Sr$_{2}$ZrTiO$_{6}$ (strontium zirconium titanium oxide) in I4/m
functional: r2SCAN
calculated band-gap energy: 3.11 eV

ferric arsenate (FeAsO$_{4}$) in P2$_{1}$/c
functional: r2SCAN+U
calculated band-gap energy: 3.06 eV

F12 Rb3 Si2 Tl1 in P$\bar{4}$m2
functional: PBE
calculated band-gap energy: 6.21 eV

CsYS$_{2}$ (cesium yttrium sulfide) in R$\bar{3}$m
functional: HSE06
calculated band-gap energy: 3.07 eV